{"compound": "GaF3(01-12) with one added GaF3 unit", "system": "added Ga atom (originally bonded to 6 F) carrying 3 Cl (the surface has 3 F fewer), 2.01 nm² surface cell", "method": "r2SCAN+rVV10", "Bader charge on Ga [e]": 1.86, "summed ligand Bader charge [e]": -1.58, "outward displacement of the Ga atom [Å]": 0.35, "minimum Ga-surface bond length [Å]": 1.90, "number of bonds still linking the Ga atom to the surface": 2}
{"compound": "alpha-Si3N4", "system": "Ga_Si center, at the 6c position, 4 × N at ⟨d⟩ = 1.73 Å", "method": "r²SCAN", "remark": "this charge state isn't settled", "net atomic charge of Ga from Bader analysis, defect charge state -3 [e]": 1.77}
{"compound": "ordered Hf0.5Zr0.5O2", "space_group": "P21", "system": "Ga_Hf center, alloy with an ordered atomic arrangement", "method": "r²SCAN", "remark": "this charge state isn't settled", "net atomic charge of Ga from Bader analysis, defect charge state -3 [e]": 0.92}
{"compound": "Si2CN4", "space_group": "Aea2", "system": "Ga on Si's site", "method": "r²SCAN", "remark": "this charge state isn't settled", "net atomic charge of Ga from Bader analysis, defect charge state -3 [e]": 1.80}
{"compound": "bare beta-Ga2O3(010)", "system": "top Ga atom (originally bonded to 3 O) carrying 3 tfac (the surface has 3 H on its O atoms; tfac = trifluoroacetylacetonate), 1.37 nm² surface cell", "method": "r2SCAN+rVV10", "remark": "a state may be metastable; crowded by its periodic images; the surface is metastable, as it has a lower form", "Bader charge on Ga [e]": 2.07, "summed ligand Bader charge [e]": -2.11, "outward displacement of the Ga atom [Å]": 1.82, "minimum Ga-surface bond length [Å]": 1.90, "number of bonds still linking the Ga atom to the surface": 2}
{"compound": "cubic SrTiO3", "space_group": "Pm-3m", "system": "Ga on Ti's site", "method": "r²SCAN", "net atomic charge of Ga from Bader analysis, defect charge state +1 [e]": 2.04, "net atomic charge of Ga from Bader analysis, defect charge state -1 [e]": 2.03}
{"compound": "BN", "space_group": "F-43m", "system": "Ga_B center", "method": "r²SCAN", "net atomic charge of Ga from Bader analysis, defect charge state 0 [e]": 1.72}
{"compound": "ordered Sc0.125Al0.875N", "space_group": "Cm", "system": "Ga_Al center, chemically ordered alloy, 2a site, 4 N neighbors, mean bond length 1.91 Å", "method": "r²SCAN", "net atomic charge of Ga from Bader analysis, defect charge state 0 [e]": 1.63}
{"compound": "2H-MoSe2", "system": "Ga_Mo center", "method": "r2SCAN+rVV10", "remark": "this charge state isn't settled", "net atomic charge of Ga from Bader analysis, defect charge state 0 [e]": 1.06}
{"compound": "Ta3N5", "space_group": "Cmcm", "system": "Ga_Ta center, Wyckoff position 8f, coordinated by 6 N at 2.09 Å on average", "method": "r²SCAN", "remark": "this charge state isn't settled", "net atomic charge of Ga from Bader analysis, defect charge state +1 [e]": 1.81, "net atomic charge of Ga from Bader analysis, defect charge state -2 [e]": 1.79}
{"compound": "alpha-Al2O3", "system": "Ga_Al center", "method": "r²SCAN", "net atomic charge of Ga from Bader analysis, defect charge state 0 [e]": 2.02, "net atomic charge of Ga from Bader analysis, defect charge state -2 [e]": 0.80}
{"compound": "GaN(0001), with three F for every four top Ga atoms", "system": "top Ga atom (originally bonded to 3 N and 3 F) carrying 3 Cl (the surface has 3 F fewer), 1.40 nm² cell", "method": "r2SCAN+rVV10", "remark": "a state may be metastable; the polar slab has an unscreened field", "Bader charge on Ga [e]": 1.70, "summed ligand Bader charge [e]": -1.76, "outward displacement of the Ga atom [Å]": -0.11, "minimum Ga-surface bond length [Å]": 1.93, "number of bonds still linking the Ga atom to the surface": 3}
{"compound": "clean (110) surface of AlAs", "system": "reaction Ga (adatom) + Al (top layer) → Ga (top layer) + Al (adatom) (incorporation of an adatom), 1.36 nm² surface cell", "method": "r2SCAN+rVV10", "Bader charge of the Ga atom (in the top layer) [e]": 0.37}